alpha-cristobalite SiO₂ (101) surface carrying 4.9 × 10¹⁴ single silanols/cm², band of the umbrella of CH3 bonded to C (one mode per cell) at the reacting site after the step O-H* + Si(nPr)Cl3 → O-Si(nPr)Cl2* + HCl, computational cell 1.6 nm² in area; DFT-PBEsol (remark: such values missed their lab check in r2SCAN+rVV10; the product may have lower forms); harmonic wavenumber: 1338 cm-1
otherwise clean Si(001)-(2×1) surface, band of the Si-Si stretch of Si bonded to two Si (mixed with the motion of the slab's own bonds; one mode per cell) at the reacting site after the step SiH2* → Si* + H2(g) (bridging the two atoms of one dimer (Si and Si)), computational cell 2.4 nm² in area; r2SCAN+rVV10 (remark: the product may have lower forms); harmonic wavenumber: 491 cm-1
4H-silicon carbide, hydrogen–magnesium complex (Hᵢ–Mg_Si), 4H polytype, charge -1, Cs symmetry, local vibrational mode: the highest of 3, mainly a stretch of C-H; DFT-r2SCAN (remark: rough, as the stretch pulls hard on its neighbours); harmonic wavenumber: 3131 cm-1; harmonic wavenumber (D in place of the defect's H): 2288 cm-1; harmonic wavenumber (¹³C in place of ¹²C at a C 1.09 Å from the defect's H): 3123 cm-1
amorphous Al₂O₃ slab bearing 7.2 OH per square nanometer of surface, band of the symmetric Al-O stretch of OH bonded to two Al (mixed with the skeletal bend at Al bonded to five O; one mode per cell), computational cell 1.1 nm² in area; DFT-PBEsol (remark: such values missed their lab check in r2SCAN+rVV10; one small patch, and a learned potential made the glass; less sure, as it couples to atoms that were held); harmonic wavenumber: 620 cm-1
β-Si3N4(0001) with 6.0 NH2 and 6.0 NH per nm², band of the scissor of NH2 bonded to Si (2 modes per cell) at the reacting site before the step N-H* + SiMe2(NMe2)2 → N-SiMe(NMe2)2* + CH4, 1.5 nm² cell; r2SCAN+rVV10 (remark: such values missed their lab check in r2SCAN+rVV10); harmonic wavenumber (intensity-weighted mean): 1529 cm-1; harmonic wavenumber with D in place of H: 1147 cm-1
ordered Hf₀.₅Zr₀.₅O₂ in Pc, monoclinic, hydrogen–silicon complex (Hᵢ–Si_Hf), polar orthorhombic phase, Hf and Zr in alternate (001) planes, charge -1, C1 symmetry, local vibrational mode: the 2nd highest of 6, a bend or wag of H across its bond to Si; DFT-r2SCAN; harmonic wavenumber: 973 cm-1
gaseous SiF(OH)⁻, doublet, anion of: fluoro(hydroxo)silicon; ωB97X-D3(BJ) (remark: more diffuse functions might bind the anion more; the ion is at best metastable); harmonic wavenumber (mode 1 of 6 in ascending order): 116 cm-1; harmonic wavenumber (mode 2 of 6 in ascending order): 328 cm-1; harmonic wavenumber (mode 3 of 6 in ascending order): 635 cm-1; harmonic wavenumber (mode 4 of 6 in ascending order): 697 cm-1; harmonic wavenumber (mode 5 of 6 in ascending order): 846 cm-1; harmonic wavenumber (mode 6 of 6 in ascending order): 3872 cm-1
hydroxylated (-111) face of monoclinic-phase HfO₂ with singly coordinated OH at 2.3 nm⁻² and bridging OH at 2.3 nm⁻², band of the skeletal bend at Hf bonded to F and six O (mixed with the skeletal bend at W bonded to five F and two O; the 2nd highest in wavenumber of 4 such; one mode per cell) at the reacting site after the step O-H* + WF6 → O-WF5* + HF, computational cell 1.3 nm² in area; DFT-PBEsol (remark: such values missed their lab check in r2SCAN+rVV10; the product may have lower forms); harmonic wavenumber: 554 cm-1
bare ruthenium (0001) substrate, band of the up-and-down vibration of H bonded to three Ru (one mode per cell) at the reacting site before the step Et* + H* → C2H6 (earlier: C2H6 dissociates at a bond to H), computational cell 1.0 nm² in area; rev-vdW-DF2 (remark: such values missed their lab check in r2SCAN+rVV10); harmonic wavenumber: 1150 cm-1
wurtzite GaN in P63mc, Si on Ga's site, charge +1, C3v symmetry, local vibrational mode: the 5th highest of 5, in a phonon gap; DFT-r2SCAN (remark: its lab check passed, but had no case like this); harmonic wavenumber: 393 cm-1; harmonic wavenumber (³⁰Si in place of ²⁸Si at the defect's Si): 388 cm-1; harmonic wavenumber (¹⁵N in place of ¹⁴N at an N 1.79 Å from the defect's Si): 391 cm-1
hexagonal boron nitride, hydrogen–vacancy complex (Hᵢ–V_B), at the measured lattice, charge 0, Cs symmetry, local vibrational mode: the only one, mainly a stretch of N-H; DFT-HSE06; harmonic wavenumber: 3405 cm-1